Simulation summary

crystal & space group & case & method & theoretical band gap [eV] \\
\hline
TiHf2S4Se2 & P-3m1, #164 & lattice parameters set to Hf2SnS4Se2 values & MGGAC & 0.50 \\